DFT results

Crystal & Space group & Method & Remark & ΔH$_{f}$ [eV per atom] \\
\hline
AgAsY & P6$_{3}$/mmc & PBEsol & - & -0.73 \\
Ge$_{3}$SiTi$_{4}$Zr$_{4}$ & I4mm & HSE06 & - & -0.83 \\
AuIn$_{2}$Ti & P4/mmm & HSE06 & - & -0.24 \\
CdMg$_{2}$O$_{8}$Ti$_{2}$Zn & Imm2 & PBEsol & - & -2.50 \\
AgCuRb$_{2}$Se$_{4}$Zn$_{2}$ & C2/m & PET-MAD-S 1.6 (machine-learned potential) & - & -0.85 \\
Hg$_{4}$STe$_{4}$Zn & Imm2 & PBEsol & - & -0.20 \\
In3AlN4 & R3m & MS-PBEl & - & -0.10 \\
Cu2In2STe3 & C2 & LDA & - & -0.29 \\
As$_{6}$CdGe$_{3}$Zn$_{2}$ & C2 & r2SCAN-L & doubtful: it includes the strain energy of another functional's geometry & -0.13 \\
Mg$_{2}$O$_{5}$Zn$_{3}$ & Imm2 & MACE-MPA-0 (machine-learned potential) & - & -2.04 \\
Lu$_{2}$NiZn & Fm$\bar{3}$m & optB88-vdW & - & -0.41 \\
SSe$_{3}$Sr$_{4}$ & P4/mmm & HSE06 & - & -2.27 \\